Calculated properties

Formula  Space group  Case  Theory  Average DOS within approximately ±0.4 eV of the Fermi level [states/eV per atom]
Ir2AuZn4  Cmmm  Al substituting for Zn (11-fold site), 1 in 16  r2SCAN+SOC  0.278